At the r2SCAN meta-GGA level, orthorhombic terbium cobaltate (remark: 4f moments left out) shows a total magnetic moment per atom of 0.0 μ_B/atom. At the r2SCAN meta-GGA level, Cu16Zn7FeSn8S32 (I-4) (remark: the magnetic order is undecided) shows a total magnetic moment per atom of 0.1 μ_B/atom. At the r2SCAN meta-GGA level, cubic intermetallic GdHfRh$_2$ (Fm$\bar{3}$m) (remark: the magnetic order is undecided) shows a total magnetic moment per atom of 1.8 μ_B/atom. According to rev-vdW-DF2, cubic Ne$_{63}$Br (Fm$\bar{3}$m) (remark: the magnetic order is undecided) has a total magnetic moment per atom of 0.0 μ_B/atom. According to r2SCAN+rVV10, Sc4TiN4 (I4/m) has a total magnetic moment per atom of 0.0 μ_B/atom. At the r2SCAN meta-GGA level, Sc5In2Pb2 (Cmce) shows a total magnetic moment per atom of 0.0 μ_B/atom. At the r2SCAN meta-GGA level, hexagonal Ga$_{17}$Nb$_{36}$C$_{18}$As (P$\bar{6}$m2) shows a total magnetic moment per atom of 0.0 μ_B/atom. According to DFT (PBEsol), monoclinic intermetallic Nb$_{11}$Ga$_4$ (P2/m) has a total magnetic moment per atom of 0.0 μ_B/atom. At the r2SCAN meta-GGA level, tetragonal intermetallic TbNb$_2$Al$_4$ (I4/mmm) (remark: 4f moments left out) shows a total magnetic moment per atom of 0.0 μ_B/atom. At the r2SCAN meta-GGA level, monoclinic intermetallic Pd$_7$Ga$_3$ (C2/m) shows a total magnetic moment per atom of 0.0 μ_B/atom. At the r2SCAN meta-GGA level, orthorhombic calcium nickel silicide CaNiSi (Pnma) shows a total magnetic moment per atom of 0.0 μ_B/atom. According to r2SCAN+rVV10, cubic intermetallic MgAuIn (F$\bar{4}$3m) has a total magnetic moment per atom of 0.0 μ_B/atom. According to r2SCAN meta-GGA, monoclinic Ba$_2$GeAs$_2$ (P2$_1$/c) has a total magnetic moment per atom of 0.0 μ_B/atom. According to r2SCAN meta-GGA, perovskite EuLiH$_3$ has a total magnetic moment per atom of 1.4 μ_B/atom. At the r2SCAN+U level, triclinic Cr$_8$InSc$_7$Te$_8$O$_{48}$ (P$\bar{1}$) shows a total magnetic moment per atom of 0.0 μ_B/atom. At the revTPSS level, orthorhombic ordered TiGe$_{0.5}$Si$_{1.5}$ (Pmmn) shows a total magnetic moment per atom of 0.0 μ_B/atom.